First-principles data

compound; space group; method; remark; result
Ni3Sb2Se2; No. 12; r2SCAN meta-GGA; -; net spin moment 0.00 μ_B/atom
niobium-doped MoSe2 with a dopant concentration of 10^19.6 cm⁻³, grown at 600 °C and anion share 0; -; r2SCAN; in holes, at the solubility limit; base-10 logarithm of the doping limit per cm³ 20.05
PtMgSi; No. 62; r2SCAN meta-GGA; -; "mass per unit volume 8.56 g/cm^3; E_hull (compound itself excluded from the hull) 2 meV atom⁻¹; cohesive energy (E_coh) 4.79 eV per atom; Fermi-level density of states 0.27 per eV per atom"
K2Zn2O3; P21/c; r2SCAN meta-GGA; -; net spin moment 0.00 μ_B/atom